When gaseous tBu-amd (name: the neutral radical of the N,N'-di-tert-butylacetamidinato ligand) is calculated with ωB97X-D3(BJ), the lowest net spin Nα − Nβ on one CH3 group (Hirshfeld partitioning) is -0.02, the max Hirshfeld ρ_spin on one CH3 group is 0.03, the lowest Hirshfeld spin population on one C atom that bears no H is -0.07, the highest Hirshfeld spin population on one C atom that bears no H is 0.03, the lowest Hirshfeld atomic spin density among the N atoms is 0.41 and the maximum Hirshfeld spin population on a single N atom is 0.51. We ran r²SCAN-D4//ωB97X-D3(BJ) on the CBr3 + I⁻ channel of DEA to gaseous CBr3I (remark: not checked against measurements) and found that its thermochemical threshold at 0 K is -1.56 eV. When Sn at the Σ5 (310)[001] symmetric tilt grain boundary in bcc Mo (substituting for Mo, 1.27 solute atoms per nm²) is calculated with LAK + Landauer transport (remark: the same calculation in r2SCAN missed its lab check on pure metals' clean boundaries; may not be converged), the solute-induced increase in specific grain boundary resistance is 0.197 fΩ m², the specific resistance is 0.900 fΩ m², the mean electron reflectance is 51.6 % and the areal Landauer conductance is 0.5727 ×10¹⁵ S/m². We ran PBEsol on r²SCAN geometries on an added P atom in a-Ti42C17N41 (relaxed from the largest voids, mean over sites) (remark: not checked against measurements; a learned potential made the glass) and found that its E_sol (ref. bulk P) is 0.06 eV. When a Ga atom (bonded to 4 O; 3.73 Å from the defect) at an O vacancy holding two H (charge 0; as two H on metals; the missing O was bonded to 1 In, 2 Ga and 1 Zn; nearest metals Zn at 1.9 Å, Ga at 2.0 Å, In at 2.2 Å, Ga at 3.0 Å and Ga at 3.2 Å) in amorphous In-Ga-Zn oxide (In:Ga:Zn = 1:2:1) is calculated with DFT-r2SCAN (remark: not checked against measurements; a learned potential made the glass; includes a lasting rearrangement of the glass; with the core hole its sign may differ), the Ga 1s XPS binding energy shift (initial-state approximation) referenced to the mean of all Ga sites in the defect-free film is 0.20 eV and the ΔEB(Ga 1s, initial state) with respect to the same site in the defect-free cell is 0.00 eV. When gaseous HfMeCl2⁺ (singlet, cation of: dichloro(methyl)hafnium) is calculated with ωB97X-D3(BJ), the R_Hf–C is 2.129 Å, the hafnium–chlorine distance (centre to ligand) is 2.258 Å, the narrowest C–Hf–Cl angle is 104 deg, the largest carbon–hafnium–chlorine bond angle is 105 deg and the Cl-Hf-Cl bond angle is 111 deg. We ran r²SCAN+rVV10 on the reaction Hf(NMe2)4 → Hf(NMe2)3* + NMe2* (Hf(NMe2)4 = tetrakis(dimethylamido)hafnium) at a full inhibitor layer of C6H6 (bound by C6H6 → C6H6*; 2.5 per nm²), less one molecule per cell, on bare Ru(0001) (1.57 nm² cell) (remark: the inhibitors move aside, over an unknown barrier) and found that its dTS(Hf–N), reacting atoms is 2.61 Å, its dTS(Hf–Ru), reacting atoms is 3.16 Å and its dTS(N–Ru), reacting atoms is 2.64 Å. We ran optB88-vdW//r²SCAN+rVV10 on butanethiol adsorbed on bare amorphous HfO2 (1.19 nm² cell) (remark: not checked against measurements; one patch of a glass that a learned potential made) and found that its adsorption energy for molecular (undissociated) adsorption, negative if favourable is -1.66 eV. When an O atom (of a hydroxyl; neighbours Zn at 1.92 Å (which has 4 O), Zn at 2.05 Å (3 O); H at 0.982 Å; 0.98 Å from the defect) at interstitial H (charge -1; as a hydroxyl; nearest metals Zn at 2.5 Å, Zn at 2.5 Å, Zn at 2.6 Å, Zn at 2.8 Å and Zn at 3.0 Å) in amorphous In-Ga-Zn oxide (In:Ga:Zn = 1:3:6) is calculated with DFT-r2SCAN (remark: such values missed their lab check; a learned potential made the glass; it may ionize in a larger cell; metals trap two of the electrons, and in HSE06 such forms are almost never as stable as charge +1), the ¹⁷O quadrupole coupling C_Q (eQV_zz/h) is -5.18 MHz and the asymmetry parameter η of the electric field gradient tensor is 0.69. When a substitutional carbon atom in c-Si (neutral, 1e20 defects/cm³) is calculated with PBEsol (partly with r²SCAN force constants) + T-matrix and Boltzmann transport (remark: the same calculation in r2SCAN missed its lab check), the kL (T = 200 K) is 165 W m⁻¹ K⁻¹, the kL (T = 400 K) is 72.0 W m⁻¹ K⁻¹ and the kL (T = 600 K) is 46.6 W m⁻¹ K⁻¹. When an O atom (bonded to 3 Ga; to 2 In and 1 Ga without the defect; 2.61 Å from the defect) at interstitial H (charge -1; as a hydroxyl; nearest metals Ga at 2.4 Å, Ga at 2.5 Å, In at 2.6 Å, Ga at 2.7 Å and In at 2.9 Å) in amorphous InGaZnO_x (In/Ga/Zn molar ratio 1/4/1) is calculated with DFT-r2SCAN (remark: such values missed their lab check; a learned potential made the glass; metals trap two of the electrons, and in HSE06 such forms are almost never as stable as charge +1; includes a lasting rearrangement of the glass), the ¹⁷O quadrupole coupling C_Q (eQV_zz/h) is 5.30 MHz and the asymmetry parameter η of the electric field gradient tensor is 0.19. When α-PbO2-type TiO2 with 2 Al and 2 Sb both substituting for Ti per 8 formula units (lowest arrangement found, stress-free) is calculated with DFT-PBEsol (remark: the same calculation in r2SCAN+rVV10 missed its lab check; these methods wrongly put other TiO2 phases below rutile; the α-PbO2-type cell's phonons weren't tested), the total-energy difference (this phase minus rutile) is 37.8 meV per formula unit. When Ti(C6H6) adsorbed on Si-terminated C54-TiSi2(111) is calculated with rev-vdW-DF2 (remark: this method missed its lab check), the formation energy E_f with respect to solid titanium and gaseous CH4 and H2 is 4.16 eV. When the Pt(C2H4)(CO)⁻ + CO channel of dissociative attachment to Pt(C2H4)(CO)2 in the gas phase is calculated with ωB97M-V//ωB97X-D3(BJ) (remark: not checked against measurements), the thermochemical threshold at 0 K is 0.66 eV. We ran B3LYP-D4/C-PCM on the intermediate in the aqueous cleavage of the Si-Si bond of Si(OH)3-SiH3 (a cluster model of silicon) by H3PO4 (3 further explicit waters, etchant at 1 mol/L, associative path; at this point: adduct) and found that its length of the Si–Si bond to the leaving group is 2.347 Å. We ran r²SCAN with semicore states on an O atom (bonded to 1 In, 1 Ga and 1 Zn at 1.84 to 2.05 Å) (the higher in coupling of 2 such) in amorphous InGaZnO_x (In/Ga/Zn molar ratio 2/2/1) (defect-free, quenched sample 6) (remark: such values missed their lab check; a learned potential made the glass) and found that its ¹⁷O quadrupole coupling C_Q (eQV_zz/h) is 5.44 MHz.